* amorphous InGaZnO4, H atom (neighbours Ga at 1.59 Å (which has 3 O), Ga at 1.82 Å (4 O); nearest O at 2.44 and 2.50 Å; H at 2.21 Å) at an O vacancy holding two H (charge 0; as two H on metals; the missing O was bonded to 1 In and 2 Ga; nearest metals Ga at 2.0 Å, Ga at 2.0 Å, In at 2.4 Å, Zn at 2.9 Å and Zn at 3.0 Å): HSE06 on r2SCAN geometries (remark: such values missed their lab check, which had only other elements; a learned potential made the glass) ²H NMR quadrupolar coupling parameter C_Q 0.093 MHz, asymmetry parameter η of the electric field gradient tensor 0.11
* Al(C₂H₅)₂ on the Al/Ir-terminated (110) surface of IrAl: r2SCAN+rVV10//rev-vdW-DF2 (remark: the same calculation in rev-vdW-DF2 missed its lab check) E_form (ref. Al(s), CH₄(g), H₂(g)) 0.84 eV
* Hf(NMe2)4 adsorbed on bare Si0.5Ge0.5(100), with buckled dimers (p(2×2)), coverage 0.82 per nm², intact: HSE06-D3//r2SCAN+rVV10 (remark: the same calculation in r2SCAN+rVV10 missed its lab check; one random arrangement of the alloy; a bond of the surface opens) adsorption energy, defined as E(adsorbate/surface) − E(surface) − E(free adsorbate) -4.20 eV
* gaseous TiCpF, name: (cyclopentadienyl)fluorotitanium: B2GP-PLYP-D3(BJ)//ωB97X-D3(BJ) (remark: not checked against measurements) vertical ionization potential 6.54 eV, adiabatic IP 6.42 eV, vertical electron affinity (VEA) 0.22 eV
* pristine TiN (100) facet, C atom (bonded to 2 O and C, and to N of the surface) of intact adsorbed tBuCOOH, coverage 0.86 per nm²: r2SCAN on r2SCAN+rVV10 geometries (remark: at best metastable, as a reacted form is lower) ground-state partial charge on C from Bader analysis 1.30 e
* Zn and Mo co-doped wurtzite AlN (6.25% and 2.08% of cation sites, respectively), stress-free, one quasi-random Al44Zn3MoN48 cell, single domain: LDA (remark: not checked against measurements) second-order elastic constant C11 377 GPa, second-order elastic constant C12 144 GPa, second-order elastic constant C13 114 GPa, second-order elastic constant C33 337 GPa, second-order elastic constant C44 107 GPa
* gas-phase DEA reaction CFClBr₂ + e⁻ → CFBr₂ + Cl⁻: PBE0-D3(BJ)//ωB97X-D3(BJ) (remark: not checked against measurements) Eth (thermochemical, 0 K) -0.43 eV
* diffusion of the pair of substitutional As and a vacancy on Si sites along the Σ5 (210)[001] symmetric tilt grain boundary in diamond-cubic Si, charge 0: r²SCAN (remark: not checked against measurements) migration activation energy Ea,m parallel to [001] 1.97 eV, migration activation energy Ea,m parallel to [1-20] 1.97 eV, lowest-direction migration energy relative to bulk 0.83 eV, migration barrier in the easiest direction minus the bulk's, plus the segregation energy -0.36 eV